First-principles data

crystal, case, functional, remark, result
W(110) (clean surface), "MoCl5 adsorbed on a full inhibitor layer of 1-hexene (bound by BuCHCH2 → C6H11* + ½ H2; 3.4 per nm²), less one molecule per cell,, 1.48 nm² cell", transition-state theory on rev-vdW-DF2//r2SCAN+rVV10, not checked against measurements; with estimated vibrations, k_B T² d ln k_des/dT for molecular desorption at 400 °C 2.31 eV; log10 of the first-order rate constant for molecular desorption in s⁻¹ at 250 °C -3.6; log10 of the first-order rate constant for molecular desorption in s⁻¹ at 400 °C 1.4; log10 of the first-order rate constant for molecular desorption in s⁻¹ at 550 °C 4.5
"the aqueous conversion of [In(NO3)(H2O)5]²⁺ (octahedral, singlet, ligand bound by 1 O) to [In(NO3)(H2O)5]²⁺ (pentagonal bipyramidal, singlet, ligand bound by 2 O)", "ligand, in any protonation state: nitrate", ωB97M-V/SMD//B3LYP-D4 with no outer waters, not checked against measurements, standard free energy change ΔG° at 25 °C -5.5 kJ/mol